{"formula": "TS geometry for migration of atomic silicon into Rh(110)", "case": "1.6 Si·nm⁻², surface ⇄ 2.15–4.3 Å subsurface, most stable sites", "xc": "rev-vdW-DF2", "remark": "a whole plane shifted sideways, so it may depend on the slab's size; the saddle leads to a state with a displaced host atom", "vibrational wavenumber of Si in the frozen host (lower of two modes normal to the path) [cm-1]": 385, "higher frequency of the two Si modes orthogonal to the reaction coordinate in a rigid host [cm-1]": 459}